- Ni3Mg3CuLiO8 in C2/m, monoclinic: r2SCAN+U average volume per atom 9 Å³/atom
- LiSi3BO8 in P1, triclinic: DFT-HSE06 ΔH_f -2.8 eV per atom
- Mo3AlN5 in P21, monoclinic, without spin polarization: DFT-r2SCAN calculated E_g 0.0 eV
- In3GdO6 in R3, rhombohedral: DFT-r2SCAN ΔH_f -2.3 eV per atom